gaseous SbHCl2⁺, doublet, rearranged, cation of: dichlorohydridoantimony; ωB97X-D3(BJ); Hirshfeld charge on the Sb atom: 0.65 e; Hirshfeld charge on the H atom: 0.20 e; least positive Hirshfeld charge on one Cl atom: -0.02 e; most positive Hirshfeld charge on one Cl atom: 0.17 e; Hirshfeld spin population on the Sb atom: 0.87; Hirshfeld spin population on the H atom: 0.00
gaseous Sb(SiMe3)2⁻, singlet, anion of: bis(trimethylsilyl)antimony; ωB97X-D3(BJ); Hirshfeld charge on the Sb atom: -0.47 e; Hirshfeld charge on each trimethylsilyl ligand: -0.27 e
gaseous SbF4⁺, singlet, cation of: antimony tetrafluoride; ωB97X-D3(BJ); Hirshfeld charge on the Sb atom: 1.30 e; Hirshfeld charge on each F atom: -0.07 e
gaseous SbBr2⁺, singlet, cation of: antimony dibromide; ωB97X-D3(BJ); Hirshfeld charge on the Sb atom: 0.79 e; Hirshfeld charge on each Br atom: 0.10 e
gaseous SbOBr2, name: dibromooxoantimony; ωB97X-D3(BJ); Hirshfeld charge on the Sb atom: 0.48 e; Hirshfeld charge on the O atom: -0.22 e; Hirshfeld charge on each Br atom: -0.13 e; Hirshfeld spin population on the Sb atom: 0.05; Hirshfeld spin population on the O atom: 0.86; Hirshfeld spin population on each Br atom: 0.04
gaseous SbHCl, name: chlorohydridoantimony; ωB97X-D3(BJ); Hirshfeld charge on the Sb atom: 0.25 e; Hirshfeld charge on the H atom: -0.06 e; Hirshfeld charge on the Cl atom: -0.20 e; Hirshfeld spin population on the Sb atom: 0.90; Hirshfeld spin population on the H atom: 0.02; Hirshfeld spin population on the Cl atom: 0.09
gaseous SbCl2(NCO)⁻, doublet, anion of: dichloro(isocyanato)antimony; ωB97X-D3(BJ); Hirshfeld charge on the Sb atom: 0.29 e; least positive Hirshfeld charge on one Cl atom: -0.45 e; most positive Hirshfeld charge on one Cl atom: -0.44 e; Hirshfeld charge on the isocyanato ligand: -0.40 e; Hirshfeld spin population on the Sb atom: 0.81; lowest Hirshfeld spin population on one Cl atom: 0.05
gaseous SbF3⁺, doublet, cation of: antimony trifluoride; ωB97X-D3(BJ); Hirshfeld charge on the Sb atom: 1.26 e; Hirshfeld charge on each F atom: -0.09 e; Hirshfeld spin population on the Sb atom: 0.54; Hirshfeld spin population on each F atom: 0.15